DFT results

r2SCAN with HSE06 band edges + a polaron self-interaction correction predicts that Sc on the In site in InAl<sub>7</sub>N<sub>8</sub> [Cm, No. 8] (ordered alloy, Sc and In chemical potentials of -4.17 and 0 eV, respectively, referenced to the pure elements) (remark: not checked against measurements) has an E<sub>form</sub> at the VBM (q = +1) of 0.56 eV.

r2SCAN predicts that Hf on the Al site next to a missing Al atom in α-Al<sub>2</sub>O<sub>3</sub> [R-3c, No. 167] (charge -2, atom: Hf with 6 O at 1.89 to 2.24 Å, part of the defect) has a ground-state q<sub>Bader</sub>(Hf) of 2.60 e.